First-principles data

The reaction HfCl4 → HfCl3* + Cl* at a full inhibitor layer of butyltrihydroxysilane (bound by Si(nBu)(OH)3 → SiC4H11O3* + ½ H2; 5.1 per nm²) on bare Ru(0001) (1.57 nm² cell, gas at 10 Pa) was studied in transition-state theory on rev-vdW-DF2//r2SCAN+rVV10 (remark: not checked against measurements; from a constrained structure, not a true saddle; the inhibitors move aside, over an unknown barrier; the product can fall back, so it assumes a further step that takes 1 s; the top may be a constrained point on the way into the layer; the top of the way in, as none of the reaction's own was located; with estimated vibrations), where its log10(r$_{net}$ / s⁻¹) per site at 150 °C, competing reactions neglected equals -11.9, its log10(r$_{net}$ / s⁻¹) per site at 250 °C, competing reactions neglected equals -12.2 and its log10(r$_{net}$ / s⁻¹) per site at 350 °C, competing reactions neglected equals -12.3. The reaction O-H* + MoCl5 → O-MoCl4* + HCl at a full inhibitor layer of octylphosphonic acid (bound by OctPO3H2 + OH* → PC8H18O3* + H2O; 4.1 per nm²), less one molecule per cell, on OH-terminated amorphous SiO$_{2}$ (4.1 OH nm⁻²) (1.45 nm² supercell, gas pressure 10 Pa) was studied in transition-state theory on r2SCAN+rVV10 (remark: not checked against measurements; an unconfirmed saddle; one patch of a glass that a learned potential made; the reference layer relaxed to a lower form; the separated products may be too high; the slab has a lower form; with estimated vibrations), where its log10(r$_{net}$ / s⁻¹) per site at 250 °C, competing reactions neglected equals -4.4, its log10(r$_{net}$ / s⁻¹) per site at 400 °C, competing reactions neglected equals -3.6 and its log10(r$_{net}$ / s⁻¹) per site at 550 °C, competing reactions neglected equals -3.1. The reaction [C4H9S]* + Hf(NMe2)4 → NMe2* + [C4H9S]Hf(NMe2)3 (Hf(NMe2)4 = tetrakis(dimethylamido)hafnium) at a full inhibitor layer of butanethiol (bound by BuSH → C4H9S* + ½ H2; 5.3 per nm²), less one molecule per cell, on W(110)-(2×1)-O (0.5 ML, threefold hollow sites) (1.70 nm² supercell, gas pressure 10 Pa) was studied in transition-state theory on r2SCAN+rVV10 (remark: not checked against measurements; from a constrained structure, not a true saddle; the final products' energy is unknown; the reference layer relaxed to a lower form; with estimated vibrations), where its log10(r$_{net}$ / s⁻¹) per site at 150 °C, competing reactions neglected equals -35.4, its log10(r$_{net}$ / s⁻¹) per site at 250 °C, competing reactions neglected equals -30.0 and its log10(r$_{net}$ / s⁻¹) per site at 350 °C, competing reactions neglected equals -26.3. The reaction [C4H10N]* + HfCl4 → Cl* + [C4H10N]HfCl3 at a full inhibitor layer of butylamine (bound by BuNH2 + OH* → C4H10N* + H2O; 4.2 per nm²) on OH-terminated amorphous HfO$_{2}$ (6.7 OH nm⁻²) (1.19 nm² supercell, gas pressure 10 Pa) was studied in transition-state theory on r2SCAN+rVV10 (remark: not checked against measurements; one patch of a glass that a learned potential made; with estimated vibrations), where its log10(r$_{net}$ / s⁻¹) per site at 150 °C, competing reactions neglected equals -2.1, its log10(r$_{net}$ / s⁻¹) per site at 250 °C, competing reactions neglected equals -2.0 and its log10(r$_{net}$ / s⁻¹) per site at 350 °C, competing reactions neglected equals -1.8. The reaction [CH3O]* + Mo(cht)(CO)3 → [CH3O]Mo(cht)(CO)2* + CO (Mo(cht)(CO)3 = tricarbonyl(cycloheptatriene)molybdenum) at a full inhibitor layer of trimethoxy(propyl)silane (bound by Si(nPr)(OMe)3 → SiC5H13O2* + CH3O*; 1.7 per nm²) on clean (100)-oriented TiN surface (1.78 nm² supercell, gas pressure 10 Pa) was studied in transition-state theory on optB88-vdW//r2SCAN+rVV10 (remark: not checked against measurements; a spectator ligand has slipped on or left its metal; an unconfirmed saddle; the separated products may be too high; with estimated vibrations), where its log10(r$_{net}$ / s⁻¹) per site at 150 °C, competing reactions neglected equals -13.4, its log10(r$_{net}$ / s⁻¹) per site at 250 °C, competing reactions neglected equals -11.5 and its log10(r$_{net}$ / s⁻¹) per site at 350 °C, competing reactions neglected equals -10.1. Within transition-state theory on HSE06-D3(BJ)//r2SCAN+rVV10, the reaction Ru(PhEt)* + H2 → Ru(H2)* + PhEt on amorphous MoO3 with 4.1 OH per nm² (a model of molybdenum's native oxide), carrying the product of Ru(PhEt)(Et-chd) → Ru(PhEt)* + Et-chd (1.46 nm² supercell, gas pressure 10 Pa) (remark: not checked against measurements; a lower path may exist; a structure isn't fully relaxed; from a constrained structure, not a true saddle; includes a rearrangement of the surface; its electronic state is in doubt; one patch of a glass that a learned potential made; the precursor's own reaction is doubtful; with estimated vibrations) is found to have a log10(r$_{net}$ / s⁻¹) per site at 150 °C, competing reactions neglected of -4.0, a log10(r$_{net}$ / s⁻¹) per site at 250 °C, competing reactions neglected of -2.1, a log10(r$_{net}$ / s⁻¹) per site at 350 °C, competing reactions neglected of -1.1 and a log10(r$_{net}$ / s⁻¹) per site at 450 °C, competing reactions neglected of -0.4. The reaction MoO2Br* + H2 → MoHOBr(OH)* on amorphous WO$_{3}$ slab with 4.1 OH per nm², standing in for the native oxide on W, on which O-H* + MoO$_{2}$Br$_{2}$ → O-MoO$_{2}$Br* + HBr has taken place (1.46 nm² supercell, gas pressure 10 Pa) was studied in transition-state theory on HSE06-D3(BJ)//r2SCAN+rVV10 (remark: not checked against measurements; one patch of a glass that a learned potential made; the product can fall back, so it assumes a further step that takes 1 s; with estimated vibrations), where its log10(r$_{net}$ / s⁻¹) per site at 150 °C, competing reactions neglected equals -13.3, its log10(r$_{net}$ / s⁻¹) per site at 250 °C, competing reactions neglected equals -12.7, its log10(r$_{net}$ / s⁻¹) per site at 350 °C, competing reactions neglected equals -12.5 and its log10(r$_{net}$ / s⁻¹) per site at 450 °C, competing reactions neglected equals -12.4. Within transition-state theory on rev-vdW-DF2//r2SCAN+rVV10, the reaction Hf(NMe2)4 → C8H23HfN4* + H* (by C-H scission; Hf(NMe2)4 = tetrakis(dimethylamido)hafnium) at a full inhibitor layer of butylphosphonic acid (bound by BuPO3H2 → PC4H10O3* + ½ H2; 4.8 per nm²), less one molecule per cell, on bare Pt(111) (1.67 nm² cell, gas at 10 Pa) (remark: not checked against measurements; other bonds change too; the reference layer relaxed to a lower form; with estimated vibrations) is found to have a log10(r$_{net}$ / s⁻¹) per site at 150 °C, competing reactions neglected of -19.7, a log10(r$_{net}$ / s⁻¹) per site at 250 °C, competing reactions neglected of -17.1 and a log10(r$_{net}$ / s⁻¹) per site at 350 °C, competing reactions neglected of -15.3. The reaction [C4H9S]* + InMe3 → Me* + [C4H9S]InMe2* (InMe3 = trimethylindium) at a full inhibitor layer of butanethiol (bound by BuSH → C4H9S* + ½ H2; 5.9 per nm²), less one molecule per cell, on clean (110) facet of Mo (1.54 nm² supercell, gas pressure 10 Pa) was studied in transition-state theory on r2SCAN+rVV10 (remark: not checked against measurements; from a constrained structure, not a true saddle; other bonds change too; the product can fall back, so it assumes a further step that takes 1 s; the separated products may be too high; the top may be a constrained point on the way into the layer; with estimated vibrations), where its log10(r$_{net}$ / s⁻¹) per site at 150 °C, competing reactions neglected equals -7.1 and its log10(r$_{net}$ / s⁻¹) per site at 250 °C, competing reactions neglected equals -7.3. The reaction Hf(NMe2)4 → C8H23HfN4* + H* (by C-H scission; Hf(NMe2)4 = tetrakis(dimethylamido)hafnium) at a full inhibitor layer of aniline (bound by aniline → C6H6N* + H*; 4.5 per nm²) on bare TiSi$_{2}$(001) in the C54 phase (1.57 nm² supercell, gas pressure 10 Pa) was studied in transition-state theory on rev-vdW-DF2//r2SCAN+rVV10 (remark: not checked against measurements; a higher saddle may lie on the way; assumes that the H is carried off; the inhibitors move aside, over an unknown barrier; the slab has a lower form; with estimated vibrations), where its log10(r$_{net}$ / s⁻¹) per site at 150 °C, competing reactions neglected equals -34.2, its log10(r$_{net}$ / s⁻¹) per site at 250 °C, competing reactions neglected equals -29.0 and its log10(r$_{net}$ / s⁻¹) per site at 350 °C, competing reactions neglected equals -25.5. The reaction NiCp2 → C10H9Ni* + H* (by C-H scission; NiCp2 = bis(cyclopentadienyl)nickel) at a full inhibitor layer of aniline (bound by aniline → C6H6N* + ½ H2; 5.4 per nm²) on bare Cu(111) (1.48 nm² cell, gas at 10 Pa) was studied in transition-state theory on rev-vdW-DF2//r2SCAN+rVV10 (remark: not checked against measurements; a surface atom is drawn up, over an unknown barrier; from a constrained structure, not a true saddle; its electronic state is in doubt; the final products' energy is unknown; with estimated vibrations), where its log10(r$_{net}$ / s⁻¹) per site at 150 °C, competing reactions neglected equals -30.1, its log10(r$_{net}$ / s⁻¹) per site at 250 °C, competing reactions neglected equals -24.3 and its log10(r$_{net}$ / s⁻¹) per site at 350 °C, competing reactions neglected equals -20.3. The reaction [C6H5O]* + HfCl4 → Cl* + [C6H5O]HfCl3 at a full inhibitor layer of phenol (bound by phenol → C6H5O* + H*; 1.7 per nm²) on amorphous Si3N4 with 4.3 NH2 and 4.3 NH per nm² (1.16 nm² cell, gas at 10 Pa) was studied in transition-state theory on ωB97M-V//r2SCAN+rVV10 (remark: not checked against measurements; its edge-sharing tetrahedra may be unusually reactive; one patch of a glass that a learned potential made; the slab has a lower form; with estimated vibrations), where its log10(r$_{net}$ / s⁻¹) per site at 150 °C, competing reactions neglected equals -12.3, its log10(r$_{net}$ / s⁻¹) per site at 250 °C, competing reactions neglected equals -7.4 and its log10(r$_{net}$ / s⁻¹) per site at 350 °C, competing reactions neglected equals -4.1.